Calculated properties

Ba$_{2}$Sn [No. 139] was studied in r2SCAN meta-GGA (remark: doubtful: it relaxed to a cell whose proportions differ from the given one's by over 8%; without LO-TO splitting), where its highest phonon wavenumber at q = 0 (without LO–TO splitting) equals 95 1/cm.
Within r²SCAN+D3(BJ), Hf$_{3}$S$_{2}$SeTe$_{3}$ [No. 146] (biaxial ε$_{∥}$ = -3%, (0001) plane) (remark: without LO-TO splitting) is found to have a highest phonon wavenumber at q = 0 (without LO–TO splitting) of 298 1/cm.